Simulation summary

## Mg5S4Se [I4/mmm]
r²SCAN results
average volume per atom: 18.2 Å^3/atom

## Pd3PtTe4 [C2/m]
HSE results
average volume per atom: 21.5 Å^3/atom

## Dy1 Mn2 O6 [#162]
SevenNet-0 (machine-learned potential) results
remark: not the ground state
average volume per atom: 11.7 Å^3/atom

## SrAu3Zn2 [P6/mmm]
optB88-vdW results
average volume per atom: 20.4 Å^3/atom

## TiNiCuAl [F-43m], at 8 GPa
SevenNet-l3i5 (machine-learned potential) results
average volume per atom: 12.4 Å^3/atom

## Hf1 O8 Sn3 [#3]
r²SCAN results
average volume per atom: 12.0 Å^3/atom

## Cd2 Mg1 Te3 [#156]
HSE results
average volume per atom: 34.8 Å^3/atom

## YInCO [P63mc]
HSE results
average volume per atom: 15.5 Å^3/atom